{"formula": "o-HfO2", "sg": "Pca21, no. 29", "case": "Ta_Hf–Y_Hf pair, charge -1, spin 1/2, about C1 symmetry, nucleus: O with 1 Ta at 2.05 Å and 2 Hf at 2.12 to 2.15 Å, 2.05 Å from the atom with the most spin", "xc": "DD-PBE0 on HSE06 geometries", "remark": "the electron may be partly the host's own", "isotropic hyperfine interaction with the oxygen-17 nucleus [MHz]": 3.53, "anisotropic ¹⁷O hyperfine coupling constant b (A∥ = a + 2b) [MHz]": -4.19, "CQ(¹⁷O) [MHz]": 2.65, "Voronoi spin population of the atom [electrons]": 0.043}
{"formula": "alpha-Al2O3", "sg": "R-3c", "case": "Ga on Al's site next to Mg on Al's site, charge +2, spin 3/2, about C1 symmetry, nucleus: O with 4 Al at 1.87 to 2.02 Å, 4.59 Å from the atom with the most spin", "xc": "DD-PBE0 on HSE06 geometries", "isotropic hyperfine interaction with the oxygen-17 nucleus [MHz]": -6.86, "anisotropic ¹⁷O hyperfine coupling constant b (A∥ = a + 2b) [MHz]": -6.52, "CQ(¹⁷O) [MHz]": -0.99, "Voronoi spin population of the atom [electrons]": 0.108}
{"formula": "monoclinic O2Zr", "case": "Se_O defect, charge +1, spin 1/2, on the O site with 3 Zr at a mean 2.09 Å, about C1 symmetry, nucleus: O with 4 Zr at 2.18 to 2.28 Å, 2.85 Å from the atom with the most spin", "xc": "HSE", "remark": "this charge is never the stable one", "isotropic hyperfine interaction with the oxygen-17 nucleus [MHz]": -24.6, "anisotropic ¹⁷O hyperfine coupling constant b (A∥ = a + 2b) [MHz]": -8.78, "CQ(¹⁷O) [MHz]": -0.65, "η_EFG": 0.32, "Voronoi spin population of the atom [electrons]": 0.061, "s-orbital spin population in the atom's PAW sphere [electrons]": 0.003}